{"formula": "TaN", "sg": "Fm-3m", "case": "free-standing 0.74 nm diameter [100] nanowire, 18 atoms per repeat, as Ta9N9, 300 K, current along the wire", "xc": "PBEsol on rescaled r2SCAN geometries", "remark": "not checked against measurements", "conductance in the ballistic limit [G₀]": 5.99, "ballistic conductance per unit cross-sectional area [×10¹⁵ S/m²]": 1.08, "(G_bal/A)/(G_bal/A)_bulk": 0.719, "relative conductivity σ/σ_bulk (constant-τ approximation, same τ for both)": 0.564}
{"formula": "palladium monosilicide", "sg": "Pnma, orthorhombic", "case": "suspended 0.93 nm diameter [001]-oriented nanowire, 28 atoms per repeat, as Pd14Si14, 300 K, current along the wire", "xc": "r²SCAN", "remark": "not checked against measurements; partly reconstructed from the ideal cut", "conductance in the ballistic limit [G₀]": 1.99, "ballistic conductance per unit cross-sectional area [×10¹⁵ S/m²]": 0.229, "(G_bal/A)/(G_bal/A)_bulk": 0.500, "relative conductivity σ/σ_bulk (constant-τ approximation, same τ for both)": 0.222}
{"formula": "OsSi", "sg": "Pm-3m", "case": "free-standing 1.15 nm diameter [100] nanowire, 24 atoms per repeat, as Os12Si12, 300 K, current along the wire", "xc": "PBEsol on rescaled r2SCAN geometries", "remark": "not checked against measurements; run without spin, though it may be magnetic", "conductance in the ballistic limit (Fermi energy shifted by -0.2 eV) [G₀]": 10.0, "conductance in the ballistic limit (Fermi energy shifted by -0.1 eV) [G₀]": 10.2, "conductance in the ballistic limit (Fermi energy shifted by +0.1 eV) [G₀]": 11.7, "conductance in the ballistic limit (Fermi energy shifted by +0.2 eV) [G₀]": 11.3}
{"formula": "zirconium disilicide", "sg": "Cmcm, orthorhombic", "case": "suspended 0.59 nm diameter [100]-oriented nanowire, 6 atoms per repeat, as Zr2Si4, 300 K, current along the wire", "xc": "RPBE on rescaled r2SCAN geometries", "remark": "not checked against measurements", "conductance in the ballistic limit (Fermi energy shifted by -0.2 eV) [G₀]": 4.89, "conductance in the ballistic limit (Fermi energy shifted by -0.1 eV) [G₀]": 4.12, "conductance in the ballistic limit (Fermi energy shifted by +0.1 eV) [G₀]": 2.67, "conductance in the ballistic limit (Fermi energy shifted by +0.2 eV) [G₀]": 2.13}
{"formula": "Pd2Al3", "sg": "P-3m1", "case": "free-standing 0.63 nm diameter [0001] nanowire, 10 atoms per repeat, as Al6Pd4, 300 K, current along the wire", "xc": "PBEsol on rescaled r2SCAN geometries", "remark": "not checked against measurements", "conductance in the ballistic limit (Fermi energy shifted by -0.2 eV) [G₀]": 4.07, "conductance in the ballistic limit (Fermi energy shifted by -0.1 eV) [G₀]": 0.785, "conductance in the ballistic limit (Fermi energy shifted by +0.1 eV) [G₀]": 0.219, "conductance in the ballistic limit (Fermi energy shifted by +0.2 eV) [G₀]": 0.934}
{"formula": "rhenium", "sg": "P6₃/mmc, hexagonal", "case": "suspended 1.05 nm diameter [101̄0]-oriented nanowire, 28 atoms per repeat, 300 K, current along the wire", "xc": "PBEsol + non-self-consistent spin-orbit coupling on rescaled r2SCAN geometries", "remark": "not checked against measurements; functionals differ widely on its moments", "conductance in the ballistic limit (Fermi energy shifted by -0.2 eV) [G₀]": 3.77, "conductance in the ballistic limit (Fermi energy shifted by -0.1 eV) [G₀]": 4.77, "conductance in the ballistic limit (Fermi energy shifted by +0.1 eV) [G₀]": 5.90, "conductance in the ballistic limit (Fermi energy shifted by +0.2 eV) [G₀]": 5.15}
{"formula": "titanium disilicide", "sg": "Cmcm, orthorhombic", "case": "suspended 1.47 nm diameter [100]-oriented nanowire, 42 atoms per repeat, as Ti14Si28, 300 K, current along the wire", "xc": "r²SCAN", "remark": "not checked against measurements; magnetic here, unlike the bulk, perhaps spuriously; functionals differ widely on its moments; its moments gain little, and may vanish with more k-points", "conductance in the ballistic limit [G₀]": 6.19, "ballistic conductance per unit cross-sectional area [×10¹⁵ S/m²]": 0.284, "(G_bal/A)/(G_bal/A)_bulk": 0.784, "relative conductivity σ/σ_bulk (constant-τ approximation, same τ for both)": 0.323, "majority-spin fraction of the ballistic conductance [%]": 54}
{"formula": "titanium nitride", "sg": "Fm3̄m, cubic", "case": "suspended 0.63 nm diameter [111]-oriented nanowire, 24 atoms per repeat, as Ti12N12, 300 K, current along the wire", "xc": "RPBE on rescaled r2SCAN geometries", "remark": "not checked against measurements", "conductance in the ballistic limit [G₀]": 1.46, "ballistic conductance per unit cross-sectional area [×10¹⁵ S/m²]": 0.358, "(G_bal/A)/(G_bal/A)_bulk": 0.278, "relative conductivity σ/σ_bulk (constant-τ approximation, same τ for both)": 0.0921, "majority-spin fraction of the ballistic conductance [%]": 36}
{"formula": "trimolybdenum silicide", "sg": "Pm3̄n, cubic", "case": "suspended 0.59 nm diameter [111]-oriented nanowire, 16 atoms per repeat, as Mo12Si4, 300 K, current along the wire", "xc": "r²SCAN", "remark": "not checked against measurements; magnetic here, unlike the bulk, perhaps spuriously; functionals differ widely on its moments; gapped, so only thermal carriers conduct and the value is very unsure", "conductance in the ballistic limit [G₀]": 0.0149, "ballistic conductance per unit cross-sectional area [×10¹⁵ S/m²]": 0.0042, "(G_bal/A)/(G_bal/A)_bulk": 0.0054, "relative conductivity σ/σ_bulk (constant-τ approximation, same τ for both)": 0.0007}